First-principles data

Crystal	Space group	Case	Functional	Remark	Result
monoclinic ZrO2	P21/c	C on O's site next to Nb on Zr's site, charge 0, spin 1/2, on the O site with 4 Zr at a mean 2.21 Å, about C1 symmetry, nucleus: Zr with 6 O at 2.04 to 2.29 Å and 1 C at 2.38 Å, 2.38 Å from the atom with the most spin	r2SCAN on HSE06 geometries	not checked against measurements; this charge is never the stable one	quadrupole coupling eQVzz/h of ⁹¹Zr -21.3 MHz
ordered Hf0.5Zr0.5O2	Pc	tantalum atom occupying a hafnium lattice site adjacent to a lanthanum atom occupying a hafnium lattice site (Ta_Hf–La_Hf), polar orthorhombic phase, Hf and Zr in alternate (001) planes, charge +1, spin 1/2, about C1 symmetry, nucleus: Zr with 7 O at 2.03 to 2.29 Å, 4.03 Å from the atom with the most spin	DD-PBE0 on HSE06 geometries	a lower, rearranged state exists	quadrupole coupling eQVzz/h of ⁹¹Zr 24.3 MHz; net spin on the atom (in its Voronoi cell) 0.008 electrons